First-principles data

Nb-site V at the (11-20) 180° domain boundary in R3c LiNbO<sub>3</sub>, on the Y wall with the defect in charge state 0 at (0.5, 0.5, 0.5) of the paraelectric parent's rhombohedral cell, one defect every 82 Å² of wall / LDA on r2SCAN+rVV10 geometries (remark: not checked against measurements) / binding energy between defect and domain wall, E<sub>b</sub> > 0 for attraction: 0.004 eV / abs(E<sub>domain</sub> 1 − E<sub>domain</sub> 2) of the defect: 0.000 eV
CH<sub>3</sub>N(C)CHC(a) → CH<sub>3</sub>NC(a) + CHC(a) on the cobalt (0001) surface / RPBE//rev-vdW-DF2 (remark: not checked against measurements) / reaction energy E<sub>rxn</sub>, non-interacting separate adsorbates: -0.05 eV
gas-phase reaction Zn(C2H5)(acac) → Zn(C2H5) + acac, acac: acetylacetonate / a collision-limit estimate on r2SCAN-D4//PBE0-D3(BJ) with Lindemann falloff (remark: not checked against measurements) / decadic logarithm of the maximum rate coefficient in s⁻¹ at 300 °C in 100 Pa of N<sub>2</sub>: -15.7
the reaction CH3CHNCH3* → CH3CNCH3* + H* on Al/Sc-terminated Al3Sc(111) / rev-vdW-DF2 / carbon-hydrogen distance in the activated complex (bond being broken): 1.59 Å / magnitude of the TS imaginary frequency with the slab atoms held fixed: 831 cm^-1 / net Bader charge on the adsorbate in the activated complex: -1.70 e / ΔZPE‡ (forward): -0.14 eV
reaction Rh(EtCp)(cod)* + O* → Rh(cyclo[C(CHCH3)CHCHCHCH])(cod)* + OH* on Rh(111), cod: 1,5-cyclooctadiene / RPBE//rev-vdW-DF2 (remark: the barrier may be too low, as DFT didn't follow the whole path) / activation energy relative to the separately adsorbed reactants: 1.14 eV
gaseous ReF5⁻, anion of: rhenium pentafluoride / ωB97M-V//ωB97X-D3(BJ) / ground-state multiplicity: 4
Y-doped wurtzite Ga<sub>0.75</sub>Sc<sub>0.25</sub>N with Y on 8.33% of cation sites, zero stress, one Ga<sub>32</sub>Sc<sub>12</sub>Y<sub>4</sub>N<sub>48</sub> special quasirandom structure (SQS) / r²SCAN (remark: not checked against measurements) / static relative permittivity ε<sub>r</sub> normal to c at constant strain: 11.00 / low-frequency dielectric constant for E ∥ c, clamped cell: 14.02
the gas-phase dissociative ionization e⁻ + GaMe(NEt2) → GaMe⁺ + NEt2 + 2 e⁻ / ωB97M-V//ωB97X-D3(BJ) (remark: not checked against measurements) / reaction threshold energy from thermochemistry at 0 K: 9.24 eV
a-In-Ga-O (cation ratio In:Ga = 1:1), O atom (bonded to 3 Ga at 1.81 to 2.05 Å), quenched, defect-free, sample ID 1 / LAK on r2SCAN geometries (remark: such values missed their lab check; a learned potential made the glass) / NQCC C_Q for ¹⁷O: 4.62 MHz
the gas-phase dissociative electron attachment e⁻ + TiF4(NMe3) → TiF3(NMe3) + F⁻ / B2GP-PLYP-D3(BJ)//ωB97X-D3(BJ) (remark: not checked against measurements) / reaction threshold energy from thermochemistry at 0 K: 2.02 eV
amorphous In-Ga oxide (In:Ga = 1:2), O atom (bonded to 1 In and 2 Ga; 3.19 Å from the defect) at interstitial H (charge -1; as H on metal; nearest metals In at 1.8 Å, Ga at 2.1 Å, Ga at 3.1 Å, Ga at 3.4 Å and Ga at 3.7 Å) / HSE06 on r2SCAN geometries (remark: such values missed their lab check; a learned potential made the glass; usually not the lowest form at this charge) / NQCC C_Q for ¹⁷O: 5.70 MHz
anatase-type TiO<sub>2</sub> with Te occupying 1 of the Ti sites in 16 formula units, sp. gr. P-4m2, zero applied stress, in the ideal anatase basis with b ≥ a / DFT-LDA (remark: the same calculation in r2SCAN+rVV10 missed its lab check; functionals give different space groups; the gap is narrow, which makes responses unsure) / ratio of the soft-mode dielectric strength to the ionic permittivity along a: 0.57 / ratio of the soft-mode dielectric strength to the ionic permittivity along b: 0.57 / soft-mode fraction of the ionic dielectric constant along c: 0.57
O-deficient monoclinic HfO<sub>2</sub> (P21/c) with 6.25% of O sites vacant and uncompensated, Hf<sub>32</sub>O<sub>60</sub> supercell, cell shape and volume relaxed to zero stress / GGA-PBEsol (remark: not checked against measurements) / calculated bandgap energy (counting any defect levels): 0.8 eV
bare a-Al<sub>2</sub>O<sub>3</sub>, MoOCl4 adsorbed, A = 1.11 nm², P = 10 Pa / transition-state theory on HSE06-D3(BJ)//r2SCAN+rVV10 (remark: not checked against measurements; one patch of a glass that a learned potential made; the adsorbed molecule has a nearly broken bond) / log10 θ<sub>mol</sub>,eq (fractional, non-reactive) at 250 °C: 0.0
thermal ALD of Mo on Mo(110) from MoO2Br2, then chd, doses: 10 Pa for 2 s then 100 Pa for 10 s, with 5 s purges, chd: 1,3-cyclohexadiene / a mean-field microkinetic model on RPBE//rev-vdW-DF2 (worse than guessing on published processes) (remark: this model missed its lab check; saturation is unsure, as dense layers rebuild the surface; no growth of Mo; that may be false, as this functional puts deposition too far uphill) / net number of Mo atoms deposited per unit area per cycle at 100 °C: 0.00 atoms/nm² / net number of Mo atoms deposited per unit area per cycle at 200 °C: 0.00 atoms/nm² / net number of Mo atoms deposited per unit area per cycle at 300 °C: 0.00 atoms/nm² / net number of Mo atoms deposited per unit area per cycle at 400 °C: 0.00 atoms/nm²
the reaction MoBr4* + Si* → MoBr3* + SiBr* on Mo/Si-terminated tetragonal MoSi2(110) / harmonic transition-state theory on rev-vdW-DF2 (remark: this method missed its lab check on barriers) / log₁₀(k<sub>1</sub>/s⁻¹), forward step, per site with θ = 1 for each adsorbed reactant, T = 200 °C: 1.8 / log₁₀(k<sub>1</sub>/s⁻¹), forward step, per site with θ = 1 for each adsorbed reactant, T = 300 °C: 3.8 / log₁₀(k<sub>1</sub>/s⁻¹), forward step, per site with θ = 1 for each adsorbed reactant, T = 400 °C: 5.2 / log10 of the reverse rate coefficient in s⁻¹ per surface site at 300 °C, for unit coverages of the reacting species: 10.0
reaction Ti(CH3CH(CH3)O)(CH3C(CH3)O)* → Ti(CH3CH(CH3)O)* + CH3C(CH3)O* on N/Ti-terminated TiN(100) / RPBE//rev-vdW-DF2 (remark: this method puts whole depositions too far uphill) / reaction energy E<sub>rxn</sub>, non-interacting separate adsorbates: 1.75 eV
ligand-exchange pathway from NbCl<sub>5</sub> + BH<sub>3</sub> to NbHCl<sub>4</sub> + BH<sub>2</sub>Cl in the gas phase / collision-limit rate theory on r2SCAN-D4//ωB97X-D3(BJ) (remark: not checked against measurements; no saddle was found, and the real rate may be far lower) / base-10 logarithm of an upper limit to the limiting high-pressure rate constant k<sub>∞</sub> in cm³ molecule⁻¹ s⁻¹ at 100 °C: -9.6 / base-10 logarithm of an upper limit to the limiting high-pressure rate constant k<sub>∞</sub> in cm³ molecule⁻¹ s⁻¹ at 200 °C: -9.4 / base-10 logarithm of an upper limit to the limiting high-pressure rate constant k<sub>∞</sub> in cm³ molecule⁻¹ s⁻¹ at 300 °C: -9.3 / base-10 logarithm of an upper limit to the limiting high-pressure rate constant k<sub>∞</sub> in cm³ molecule⁻¹ s⁻¹ at 400 °C: -9.2
a-InGaZnO<sub>4</sub> (low density, 4.75 g/cc), O atom (bonded to 2 In and 1 Ga; 3.93 Å from the defect) at an O vacancy holding one H (charge +1; as H on metal; the missing O was bonded to 1 In and 2 Ga; nearest metals In at 2.0 Å, Ga at 2.7 Å, Ga at 2.9 Å, Zn at 3.2 Å and Zn at 3.3 Å) / HSE06 on r2SCAN geometries (remark: such values missed their lab check; a learned potential made the glass; includes a lasting rearrangement of the glass) / NQCC C_Q for ¹⁷O: 5.40 MHz
uncovered (0001) face of ruthenium, F atom (bonded to C) of intact adsorbed CF2, coverage 0.99 × 10¹⁴ cm⁻² / PBEsol ΔSCF on r2SCAN+rVV10 geometries (remark: its lab check passed, but had no case like this) / BE(F 1s) relative to the Fermi edge with single-line experimental calibration: 685.58 eV
SiO2 on Si(111), O atom (bonded to 2 Si at 1.63 to 1.67 Å with an angle of 138°; 3.7 Å from the defect's centre; 0.8 Å into the amorphous SiO2 from the interface) at a Si dangling bond (backed by three Si, a centre of the Pb family) (charge -1; 0.4 Å into the Si from the interface) in a stack / r2SCAN ΔSCF on HSE06 geometries (remark: atoms' shifts narrowly missed their lab check; one small model of the interface) / O 1s core-level shift relative to the same atom in the defect-free structure: -0.46 eV
copper (110) surface, bare before adsorption, with 1.4 × 10¹⁴ O atoms/cm² adsorbed, removal of one surface atom as Cu(g), surface unit cell of 0.72 nm² / rev-vdW-DF2//r2SCAN+rVV10 (remark: not checked against measurements; an upper bound) / energy of removal at the most favourable site found, using surface ligands where any are needed: 3.84 eV
amorphous In2O3, O atom (neighbours In at 2.12 Å (which has 5 O), In at 2.15 Å (5 O), In at 2.24 Å (4 O), In at 2.43 Å (5 O); 2.59 Å from the defect) at interstitial H (charge -1; as H on metal; nearest metals In at 1.9 Å, In at 1.9 Å, In at 2.6 Å, In at 2.6 Å and In at 3.8 Å) / HSE06 ΔSCF on r2SCAN geometries (remark: not checked against measurements; a learned potential made the glass; usually not the lowest form at this charge; without the cell's charged background, about 0.2 eV higher per unit of positive charge) / O 1s XPS binding energy shift vs. the mean over O atoms in the defect-free film: -0.03 eV
bilayer-stepped 4H-SiC(000-1):H surface, reaction CH4(g) + H* → CH3* + H2(g) (exchange with a surface group; the two bonds swap partners) at a surface Si atom at a step's edge, surface cell area 2.62 nm² / ωB97M-V//r2SCAN+rVV10 (remark: not checked against measurements) / E<sub>ads</sub> before reaction (negative = bound): -0.18 eV / energy of the separated products relative to the separated reactants: 0.35 eV / reaction energy from separated reactants to adsorbed products, before desorption: 0.30 eV / ΔE<sub>des</sub> of the gaseous product: 0.06 eV
reaction Me-amd* → CH3NC(CH3)NCH2* + H* on Ni(111), Me-amd: N,N'-dimethylacetamidinate / RPBE//rev-vdW-DF2 (remark: not checked against measurements) / reaction energy E<sub>rxn</sub>, non-interacting separate adsorbates: -0.04 eV
amorphous In-Ga-Zn oxide (In:Ga:Zn = 1:3:6), O atom (bonded to 4 Zn; 3.52 Å from the defect) at interstitial H (charge -1; as a hydroxyl; nearest metals Zn at 2.4 Å, Zn at 2.5 Å, Zn at 2.6 Å, Ga at 2.6 Å and Zn at 3.0 Å) / r²SCAN (remark: not checked against measurements; a learned potential made the glass; metals trap two of the electrons, and in HSE06 such forms are almost never as stable as charge +1; includes a lasting rearrangement of the glass; without the cell's charged background, about 0.2 eV higher per unit of positive charge; with the core hole its sign may differ) / initial-state oxygen 1s core-electron binding energy minus its mean value in the film without defects: 0.08 eV / initial-state O 1s core-level binding energy shift relative to the same atom in the defect-free structure: -0.42 eV
HF adsorption on isolated single-layer h-BN without a substrate, adsorbed as the whole molecule, 0.74 per square nanometre / rev-vdW-DF2//r2SCAN+rVV10 (remark: not checked against measurements) / adsorption energy E<sub>ads</sub> (negative = exothermic): -0.20 eV
clean (110) facet of W, reaction [C4H9O3P]H* + HfCp2Me2 → [C4H9O3P]Hf(C5H5)2Me* + CH4 (HfCp2Me2 = bis(cyclopentadienyl)dimethylhafnium) at a full inhibitor layer of butylphosphonic acid (bound by BuPO3H2 → PC4H10O3* + ½ H2; 5.4 per nm²), less one molecule per cell,, 1.48 nm² surface unit cell / optB88-vdW//r2SCAN+rVV10 (remark: not checked against measurements; its electronic state is in doubt; the reference layer relaxed to a lower form) / activation barrier from the adsorbed state: 1.88 eV
amorphous In-Ga-Zn-O (In:Ga:Zn = 1:4:1), O atom (bonded to 2 Ga and 1 Zn at 1.83 to 2.01 Å), quenched, defect-free, sample ID 2 / LAK on r2SCAN geometries (remark: such values missed their lab check; a learned potential made the glass; the sign means little, as η is near 1) / NQCC C_Q for ¹⁷O: -3.52 MHz
otherwise H-covered Si(001) with a (2×1) reconstruction, reaction SiH4(g) → SiH3* + H* (dissociative adsorption; SiH3 goes to the Ge atom and H to the Si atom) at the two atoms of one dimer (bare Si and bare Ge), surface cell area 2.36 nm² / r2SCAN+rVV10 / zero-point vibrational contribution to the activation energy out of the adsorbed precursor state: -0.02 eV / zero-point correction to E<sub>TS</sub>, with the separated reactants as the zero of energy: 0.02 eV / ZPE correction to the adsorption energy of the unreacted adsorbed state: 0.04 eV / ZPE correction to the reaction energy, separated reactants → product: 0.06 eV
NaCl-type Al<sub>0.83</sub>Sc<sub>0.17</sub>N with Gd substituting 4.17% of the cations, zero stress, one Al<sub>38</sub>Sc<sub>8</sub>Gd<sub>2</sub>N<sub>48</sub> special quasirandom structure (SQS) / GGA-PBEsol (remark: not checked against measurements) / a-axis length: 4.185 Å
isolated neutral Be–Be atom pair, lowest-lying state found, measured from the free-atom dissociation limit / scalar-relativistic Hartree-Fock (remark: not checked against measurements) / interatomic potential at 0.25 Å: 331.9 eV / interatomic potential at 0.3 Å: 230.9 eV / interatomic potential at 0.35 Å: 164.7 eV / interatomic potential at 0.4 Å: 120.2 eV / interatomic potential at 0.45 Å: 89.85 eV / interatomic potential at 0.5 Å: 68.77 eV